With r²SCAN, we obtain for a (102)-oriented surface of Cu1 Hf1 Si2 (space group P4/nmm) (terminated by CuSi over Hf) a vacuum work function of 4.50 eV.
Calculations on H vacancy in Li2PtH6 (space group Fm-3m) with r2SCAN with HSE06 band edges yield a (0/1+) donor level above the valence band of 2.48 eV, a donor ionization energy (0/1+) of 1.42 eV, an acceptor ionization energy (1-/0) of 3.06 eV and a (1-/0) acceptor level below the conduction band of 0.84 eV.
With HSE, we obtain for the (110) surface of Ca4BiPO (space group I4mm) (ending in half a plane of Ca over Ca2BiPO, from the bulk band edges) an E_vac − E_VBM of 2.75 eV.
With r²SCAN, we obtain for a (011)-oriented surface of Ag1 Ba1 O3 Y1 (space group P2₁/m) (terminated by Ba over O and AgO) a surface relaxation Δz of the outer Ba atoms (relative to the slab center, outward positive) of 0.14 Å.
With r²SCAN, we obtain for a neutral Ag vacancy in La3AgSnS7 (space group P63) (Ag-rich) an energy of formation with atoms fixed at their unrelaxed positions of 1.67 eV.
Calculations on a Nb atom occupying a Mo lattice site in orthorhombic scandium molybdate (8d site (0.14, 0.4, 0.38)) with DD-RSH-CAM yield a (1+/2+) double donor level above the valence band of 2.93 eV, a (1+/2+) double donor level below the conduction band of 4.46 eV, a (1-/1+) transition level above the valence band of 3.00 eV and a (1-/1+) transition level below the conduction band of 4.38 eV.
With r2SCAN+rVV10 with HSE06 band edges, we obtain for N on Se's site in Ga7Se10 (space group R32) (site 18f at 0.06 0.86 0.13) a free-to-bound emission linewidth at room temperature (electron capture in charge state 0) of 0.51 eV.
Calculations on O on C's site in 4H-SiC (space group P63mc) (site 2b at 1/3 2/3 0.44) with r2SCAN with HSE06 band edges (remark: further charges may be stable) yield a free-to-bound emission linewidth at room temperature (hole capture in charge state +1) of 0.47 eV.
With r²SCAN, we obtain for the (10-10) surface of RhCu2 (space group P-3m1) (ending in Cu over Rh) a surface energy γ of 2.00 J/m².
Calculations on a vacant Li site in Li1 O2 Pr1 (space group P2₁/c) (in the growth regime where the defect forms most readily) with r2SCAN with HSE06 band edges (remark: further charges may be stable) yield a charge-state +1 formation energy (EF at the VB maximum) of 1.90 eV, a charge-state 0 formation energy (EF at the VB maximum) of 1.54 eV and a charge-state -1 formation energy (EF at the VB maximum) of 2.31 eV.
Calculations on a (100)-oriented surface of Ga1 La1 Pt1 (space group Pnma) (terminated by La over Ga) with r²SCAN yield a surface energy γ of 1.14 J/m².
Calculations on the (111) surface of YRu2Zn20 (space group Fd-3m) (ending in 3 Zn over 3 Zn and 6 Zn) with r²SCAN yield a vacuum work function of 3.94 eV.
Calculations on a (110)-oriented surface of Gd5 Ru2 (space group C2/c) (terminated by Gd over Ru) with r²SCAN yield a sphere-integrated magnetic moment of the topmost gadolinium atoms of 7.13 μ_B and a sphere-integrated magnetic moment of the topmost ruthenium atoms of 0.41 μ_B.
Calculations on a Be atom occupying a B lattice site in B2 Ca3 N4 (space group Pnnm) (8h site at (0.24, 0.0, 0.26)) with r2SCAN with HSE06 band edges (remark: further charges may be stable) yield an unpaired electron number in the q = 0 state of 1 and an unpaired electron number in the q = -1 state of 0.00.
Calculations on a (101)-oriented surface of Ba1 Co1 La2 S5 (space group I4/mcm) (terminated by a half-occupied layer of S over La, from the bulk band edges) with r²SCAN yield an electron affinity of 4.20 eV.
With PBE0, we obtain for a complex of an Al atom occupying a Zn lattice site and a N atom occupying an O lattice site in wurtzite zinc oxide an association energy (energy released on pairing) for (Al_Zn-N_O)¹⁺ from Al_Zn¹⁺ + N_O⁰ of -0.08 eV and an association energy (energy released on pairing) for (Al_Zn-N_O)⁰ from Al_Zn¹⁺ + N_O¹⁻ of 0.70 eV.
With DD-RSH-CAM, we obtain for As on Si's site in BaSiF6 (space group R-3m) a (1-/1+) transition level above the valence band of 8.71 eV, a (1-/1+) transition level below the conduction band of 5.76 eV, a (2-/1-) double acceptor level above the valence band of 11.42 eV, a (2-/1-) double acceptor level below the conduction band of 3.04 eV, a (3-/2-) triple acceptor level above the valence band of 11.51 eV and a (3-/2-) triple acceptor level below the conduction band of 2.96 eV.
Calculations on a complex of a Be atom occupying an Al lattice site and a C atom occupying a N lattice site in w-aluminum nitride with PBE0 (remark: Be_Al–C_N(+4) may not be converged) yield a metastable (3+/4+) transition level above the valence band of 1.48 eV.
Calculations on a complex of a Si atom occupying a Ga lattice site and a vacant N site in alpha-gallium nitride with r²SCAN (remark: Si_Ga–v_N(+4) may not be converged) yield a metastable (3+/4+) transition level above the valence band of -0.11 eV.
With r2SCAN+rVV10 with HSE06 band edges, we obtain for a Se-on-Mo antisite defect in ordered W₀.₅Mo₀.₅Se₂ (space group P-6m2) (remark: further charges may be stable) an acceptor ionization energy (1-/0) of 0.69 eV, a (1-/0) acceptor level below the conduction band of 0.72 eV, a (2-/1-) double acceptor level above the valence band of 1.40 eV and a (2-/1-) double acceptor level below the conduction band of 0.02 eV.
Calculations on a (110)-oriented surface of Bi2 O4 Pd1 (space group P4/ncc) (terminated by a half-occupied layer of Bi over 2 O, from the bulk band edges) with r²SCAN yield an E_vac − E_VBM of 2.93 eV.
With r2SCAN+rVV10, we obtain for a (001)-oriented surface of Bi1 In1 S2 (space group C2/m) (terminated by Bi over S) a vacuum work function of 3.98 eV.
Calculations on a neutral Si vacancy in Lu2Si2O7 (space group P43212) (Si-rich) with r²SCAN yield a change in net magnetisation of 0.0 μ_B.
Calculations on a Ni atom occupying a Mg lattice site in Hg2 Mg1 Se3 (space group Imm2) with r2SCAN+rVV10 with HSE06 band edges yield a (0/1+) donor level above the valence band of 0.15 eV and a donor ionization energy (0/1+) of 0.82 eV.